Simulation summary

Compound & Space group & Case & Theory & Remark & Surface energy γ [J/m²] \\
\hline
Ti$_5$Pd$_3$(1 1 0) & P4/mmm & film 10.2 angstroms in thickness & GGA-PBEsol & - & 2.10 \\
CoCu$_3$In$_6$(11$\bar{2}$0) & P3m1 & film 6.7 angstroms in thickness & GGA-PBEsol & - & 0.86 \\
CsSrSbBr$_6$(11$\bar{2}$0) & P312 & film 15.2 angstroms in thickness & PET-MAD-S 1.6 (machine-learned potential) & - & 0.13 \\
V$_4$AlC$_2$P(11$\bar{2}$0) & P$\bar{6}$m2 & film 5.9 angstroms in thickness & r²SCAN & - & 2.80 \\
In$_3$GaPAs$_3$(11$\bar{2}$0) & P3m1 & film 6.3 angstroms in thickness & GGA-PBEsol & - & 0.55 \\
Hf2WTiO8 & Immm & (010) surface, 10.0 Å film & GGA-PBEsol & - & 1.14 \\
Ti2NbIn & P4/mmm & (110) surface, 4.7 Å film & MACE-MPA-0 (machine-learned potential) & - & 1.51 \\
SrPtGe(0 0 1) & P2$_1$3 & film 9.9 angstroms in thickness & r²SCAN & - & 1.09 \\
Sc$_4$AgZn(1 1 0) & P4/mmm & film 9.2 angstroms in thickness & r²SCAN & - & 1.16 \\
Ca$_3$Bi$_2$Sb(10$\bar{1}$0) & P6$_3$/mcm & film 14.3 angstroms in thickness & SCAN+rVV10 & doubtful: it includes the strain energy of another functional's geometry & 0.73 \\
AuCu(0 0 1) & I4$_1$/amd & film 12.0 angstroms in thickness & PET-OMAD-S (machine-learned potential) & - & 1.38 \\
LaYP$_2$(10$\bar{1}$0) & R$\bar{3}$m & film 10.6 angstroms in thickness & HSE & doubtful: it includes the strain energy of another functional's geometry & 1.71 \\
FePt$_3$Ni$_3$(11$\bar{2}$0) & R3m & film 4.0 angstroms in thickness & PET-OMat-S (machine-learned potential) & - & 2.09 \\
CuSbS$_2$(0 0 1) & C2/c & film 5.3 angstroms in thickness & LDA & doubtful: it includes the strain energy of another functional's geometry & 0.27 \\
Ba$_2$HgO$_2$Br$_2$(0 1 0) & C2/m & film 8.5 angstroms in thickness & r²SCAN & - & 0.47 \\
Pd$_8$Te(1 0 0) & I4/mmm & film 8.3 angstroms in thickness & GGA-PBEsol & - & 1.78 \\
TlCO2H & Pnna & (001) surface, 8.7 Å film & GAM & doubtful: it includes the strain energy of another functional's geometry & 0.22 \\
NiCu2Al2 & Cm & (010) surface, 7.1 Å film & optB86b-vdW & doubtful: it includes the strain energy of another functional's geometry & 1.92 \\
Co$_2$MoSi$_3$(11$\bar{2}$0) & R3m & film 9.5 angstroms in thickness & vdW-DF3-opt2 & doubtful: it includes the strain energy of another functional's geometry & 2.42 \\
Li$_2$SnO$_3$(1 0 0) & Cmc2$_1$ & film 5.0 angstroms in thickness & optB88-vdW & doubtful: it includes the strain energy of another functional's geometry & 0.79 \\
MgPt$_2$Al(1 1 0) & P4/mmm & film 4.1 angstroms in thickness & optB88-vdW & doubtful: it includes the strain energy of another functional's geometry & 1.62 \\
Hg5S2Se2Te & I-4m2 & (100) surface, 8.7 Å film & PET-MAD-S 1.6 (machine-learned potential) & - & 0.19 \\
Zr$_2$InN(0 0 1) & Cmcm & film 4.6 angstroms in thickness & r2SCAN+SOC & doubtful: it includes the strain energy of another functional's geometry & 1.32 \\
triclinic CuWO4 & P-1 & (110) surface, 6.9 Å film & LDA & not the ground state; doubtful: it includes the strain energy of another functional's geometry & 1.11 \\